Compound	Space group	Case	Method	Remark	Energy of formation [eV]
HPN2	P2_12_12_1, no. 19	neutral missing nitrogen atom (3-fold site), 32-atom supercell, referenced to the pure elements	mBEEF	doubtful: it includes the strain energy of another functional's geometry	3.23
In2Ga2Se5Te	P1	neutral In interstitial, 30-atom cell, from the pure elements	rVV10	-	0.39
Ta-W-Mo compound Ta3W4Mo	R3, no. 146	neutral tungsten-on-tantalum antisite, 32-atom supercell, referenced to the pure elements	r2SCAN+rVV10	-	0.16
CuGaSiSe4	I-4, no. 82	neutral missing silicon atom, 35-atom supercell, referenced to the pure elements	PBEsol	-	2.39
titanium arsenide Ti5As3	P6_3/mcm, no. 193	neutral missing arsenic atom, supercell size: 32 atoms, chemical potential limit: Ti-rich	PET-OMat-S (machine-learned potential)	-	1.16
tin germanide SnGe5	P3m1, no. 156	neutral germanium-on-tin antisite (site 1 of 2), supercell size: 48 atoms, chemical potential limit: Sn-rich	rev-vdW-DF2	doubtful: it includes the strain energy of another functional's geometry	-0.49
InAl3As3Sb	P3m1, no. 156	neutral arsenic-on-antimony antisite, 32-atom supercell, referenced to the pure elements	PET-OMat-S (machine-learned potential)	-	-0.71
Mg-Rh-Ga compound Mg4RhGa	I4/mcm, no. 140	neutral missing magnesium atom, 24-atom supercell, referenced to the pure elements	r2SCAN	-	1.22
Ge5Si2	Imm2, no. 44	neutral missing germanium atom (site 5 of 6), supercell size: 28 atoms, chemical potential limit: Ge-rich	MS2	doubtful: it includes the strain energy of another functional's geometry	2.91
CaPd7	Fm-3m	neutral Pd vacancy (next to 12 Pd), 32-atom cell, Pd-rich	HSE06	doubtful: it includes the strain energy of another functional's geometry	2.03
Mo3Ni2N	P4132	neutral Mo vacancy, 24-atom cell, from the pure elements	PBEsol	-	2.71
Zn7SSe6	Imm2, no. 44	neutral interstitial zinc, 28-atom supercell, referenced to the pure elements	vdW-DF-cx	doubtful: it includes the strain energy of another functional's geometry	2.71
MnPbTeO6	P312, no. 149	neutral missing oxygen atom, 27-atom supercell, referenced to the pure elements	r2SCAN+rVV10	not the ground state	3.00
Ba-Pt-In compound BaPtIn5	P4/mmm, no. 123	neutral missing platinum atom, 28-atom supercell, referenced to the pure elements	HSE06	doubtful: it includes the strain energy of another functional's geometry	2.81
sodium silver aluminum fluoride NaAg2AlF6	R-3, no. 148	neutral hydrogen interstitial defect, 30-atom supercell, referenced to the pure elements	r2SCAN+D3(BJ)	-	1.72
La-Ni-Ga compound La2Ni3Ga2	P2_1/m, no. 11	neutral missing lanthanum atom (12-fold site), 28-atom supercell, referenced to the pure elements	MACE-MPA-0 (machine-learned potential)	-	2.90